First-principles data

β-InGaO3, (001) surface, 11.8 Å thin film by PBEsol => surface energy σ 1.44 J/m2
La1 O8 Si2 Ta1 [I-4m2, No. 119], (100) surface, 3.4 Å thin film by SevenNet-0 (machine-learned potential) => surface energy σ 0.66 J/m2
Cs1 Mn2 P2 [I4/mmm, No. 139], (101) surface, 11.1 Å thin film by PBEsol (remark: doubtful: it includes the strain energy of another functional's geometry) => surface energy σ 0.93 J/m2
2H-AlP, (11-20) surface, 5.8 Å thin film by r²SCAN => surface energy σ 1.01 J/m2
Mo1 Pb2 [P6_222, No. 180], (0001) surface, 7.6 Å thin film by MACE-MPA-0 (machine-learned potential) => surface energy σ 0.50 J/m2
rutile TiO2 [P42/mnm], (110) surface, 6.4 Å film by PW91 (remark: doubtful: it includes the strain energy of another functional's geometry) => surface energy σ 0.34 J/m2 [experiment: TiO2 (rutile, P42/mnm): mean surface energy = 2.2 J/m² (surface enthalpy)]
Co1 Fe1 [Cmmm, No. 65], (010) surface, 12.1 Å thin film by MACE-MPA-0 (machine-learned potential) => surface energy σ 2.35 J/m2
sinoite (Si2N2O), (010) surface, 8.3 Å thin film by PBE => surface energy σ 1.99 J/m2